Computed values

formula, symmetry, case, method, electronic density of states near the Fermi level (within about 0.2 eV) [states/eV per atom], E(ε) − E(0) [meV/atom], shear stress component [GPa]
orthorhombic RhCu5, Cmmm, +3.6% [100]/[001] shear strain, HSE06, 0.266, 3.059, 2.312